With GGA-PBE, we obtain for B2 MgAg (space group Pm-3m) (+0.8% biaxial strain in the (110) plane) an electronic density of states near the Fermi level (within about 0.2 eV) of 0.290 states/eV per atom, a Fermi velocity averaged over the Fermi surface of 12.62 10⁵ m/s, an orientationally averaged unscreened plasma frequency of 8.384 eV, a bulk resistivity × MFP, directional mean of 9.329 10⁻¹⁶ Ω m² and a mean in-plane stress σ_∥ (positive = tensile) of 0.993 GPa.
Calculations on hR3-CaSi2 with optB88-vdW yield an electronic density of states near the Fermi level (within about 0.2 eV) of 0.206 states/eV per atom, a Fermi velocity averaged over the Fermi surface of 4.134 10⁵ m/s, an orientationally averaged unscreened plasma frequency of 2.190 eV, an ab-plane unscreened plasma frequency of 1.866 eV, an unscreened plasma frequency along c of 2.724 eV and a bulk resistivity × MFP, directional mean of 51.70 10⁻¹⁶ Ω m².
With rSCAN, we obtain for MgAg2In (space group Fm-3m) an electronic density of states near the Fermi level (within about 0.2 eV) of 0.202 states/eV per atom and a Fermi velocity averaged over the Fermi surface of 14.37 10⁵ m/s.
With LAK, we obtain for ThCr2Si2-type LaCo2Si2 an electronic density of states near the Fermi level (within about 0.2 eV) of 0.464 states/eV per atom.